First-principles data

Compound  Case  Method  Remark  Result
a-HfO₂ with a surface OH coverage of 6.7 per nm²  reaction O-H* + Hf(NMe2)4 → O-Hf(NMe2)3* + HNMe2 (Hf(NMe2)4 = tetrakis(dimethylamido)hafnium) at a full inhibitor layer of HCOOH (bound by HCOOH + OH* → CHO2* + H2O; 6.7 per nm²), less one molecule per cell,, 1.19 nm² periodic slab, gas held at 10 Pa  transition-state theory on HSE06-D3(BJ)//r2SCAN+rVV10  not checked against measurements; a lower path may exist; an unconfirmed saddle; one patch of a glass that a learned potential made; other bonds change too; the inhibitors move aside, over an unknown barrier; with estimated vibrations  Arrhenius activation energy for reaction from the adsorbed state (250 °C) 0.28 eV; log10 of the first-order rate constant for reaction of the adsorbed species, in s⁻¹, at 250 °C 10.4; log10 of the rate constant of the reverse reaction in s⁻¹ at 250 °C 11.8; log10 of the reactive uptake coefficient at 250 °C -2.1
pristine TiN(100)  tricarbonyl(1,3-cyclohexadiene)ruthenium adsorbed on a full inhibitor layer of 3-hexyne (bound by hexyne → C6H9* + ½ H2; 2.8 per nm²), less one molecule per cell,, 1.78 nm² of surface per supercell  optB88-vdW//r2SCAN+rVV10  not checked against measurements  energy of molecular adsorption, with negative values meaning bound -1.04 eV